First-principles data

crystal & symmetry & case & theory & remark & result \\
\hline
atomic Nb on NbSi2(10-12), Si termination, precovered by 15.6 Si per nm² & - & simulation cell of 1.53 nm² in the surface plane & optB88-vdW//rev-vdW-DF2 & the same calculation in rev-vdW-DF2 missed its lab check on clean surfaces; the surface itself rearranges; the layer rearranges into a lower form than its reference; an adsorbed state may be short-lived; the layer has a lower arrangement that the search missed; the layer is metastable & formation energy referenced to solid Nb -1.05 eV; shift in adsorption energy vs. the clean surface (positive if weaker) -1.39 eV \\
NbAl3 & I4/mmm & Re migration by the vacancy mechanism, starting from Re on Al's site and a vacancy of Al, whose lowest pair has Re moved to Nb's site & optB86b-vdW on r2SCAN geometries & the same calculation in r2SCAN missed its lab check; an upper bound & activation energy for diffusion with a frozen-in vacancy concentration 0.69 eV \\